{"formula": "monoclinic HfTiMoSi6", "sg": "P2, no. 3", "case": "Ti-site Sc (ScTi), 1 of 4 replaced", "xc": "r2SCAN", "substitution energy [eV]": 0.71}
{"formula": "PbSn3Se4", "sg": "Cmmm", "case": "S substituting for Se (next to 1 Pb and 5 Sn), 1 in 16", "xc": "HSE06", "remark": "doubtful: it includes the strain energy of another functional's geometry", "substitution energy [eV]": 0.14}
{"formula": "Ru2RhCo2Al5", "sg": "P1", "case": "Pt substituting for Co (14-fold site), 1 in 6", "xc": "r2SCAN", "substitution energy [eV]": -1.54}
{"formula": "monoclinic Ag2SnSSe2", "sg": "Cm, no. 8", "case": "Ag-site Cd (CdAg), 1 of 12 replaced", "xc": "r2SCAN", "remark": "doubtful", "substitution energy [eV]": -0.50}